DFT results

compound; symmetry; measured; functional; remark; result
Ti₃Sn₇O₂₀; Cmmm, No. 65; -; Boltzmann equation in the hybrid HSE06; -; "κ_C/(κ_P + κ_C) at 300 K (phonon BTE, HSE06) 5.29 %; lattice thermal conductivity anisotropy ratio κ_max/κ_min at 300 K (BTE, HSE06) 1.28; smallest principal value of the lattice thermal conductivity tensor at 300 K (HSE06) 14.34 W/(m K); average phonon linewidth as a percentage of frequency at 300 K from a BTE calculation at the HSE06 level 1.50 %; average lattice thermal conductivity at 300 K from the Boltzmann transport equation (HSE06) 15.97 W/(m K)"
(102)-oriented Ca₂CdZnS₄ surface; I-42m, No. 121; -; r2SCAN meta-GGA; -; VBM depth below vacuum 5.5 eV
Ca₂TbRuO₆; P2₁/c, No. 14; -; r2SCAN meta-GGA; 4f levels left out; calculated E_gap 1.2 eV
Sc4Zn3Ga; R-3m; -; isotropic Eliashberg theory in r2SCAN; -; isotropic Eliashberg T_c (r2SCAN) 0.0 K
NaSbS₂; C2/m, No. 12; -; an independent-particle absorption spectrum (r2SCAN, shifted to HSE06's gap); -; "calculated offset of the absorption edge above E_g 0.00 eV; birefringence at a wavelength of 589 nm 1.414"
Na₂AgP; Cmcm, No. 63; -; r2SCAN+rVV10; -; "shear modulus 21 GPa; modulus of elasticity in tension 52 GPa"
HgIn2O4; Fd-3m; -; HSE06 hybrid DFT; -; net magnetization 0.0 μB per atom
1T-TiTe₂; -; -; r2SCAN+rVV10; -; net magnetization 0.0 μB per atom
TiCu₅; F-43m, No. 216; -; r2SCAN meta-GGA; -; "relative width of the superconducting gap distribution on the Fermi surface in r2SCAN, with any spin-orbit coupling correction 36 %; London magnetic penetration depth of the defect-free crystal (r2SCAN plus any SOC correction) 71 nm; ξ_clean (r²SCAN, incl. spin-orbit coupling correction, if any) 29 nm; product λ⟨ω²⟩ of EPC constant and mean square phonon frequency in r2SCAN, with any SOC correction 266 meV²; logarithmic average phonon frequency ω_log in r2SCAN, including any spin-orbit correction 15.6 meV"
YbS₂; Fddd, No. 70; -; r2SCAN+D4; -; ΔH_f -1.7 eV per atom
Cd5TeS4; I-4; CdS0.8Te0.2 (alloy, wurtzite, P63mc): optical gap = 2.0 eV (film, direct allowed transition, optical transmission); HSE06 hybrid DFT; -; calculated min. direct gap 1.90 eV
BeCdGe₂As₄; I-4, No. 82; -; r2SCAN meta-GGA; -; net magnetization 0.0 μB per atom